We ran LAK ΔSCF on r2SCAN geometries on amorphous InGaZnO4 of low density (5.24 g/cm³) (defect-free, quenched sample 2) (remark: such values missed their lab check; a learned potential made the glass) and found that its change in the mean binding-energy difference O 1s less In 3d (relative to crystalline In2O3) is 0.17 eV, its change in the mean binding-energy difference O 1s less Ga 2p (relative to crystalline β-Ga2O3) is -0.26 eV and its change in the mean binding-energy difference O 1s less Zn 2p (relative to crystalline ZnO) is -0.30 eV.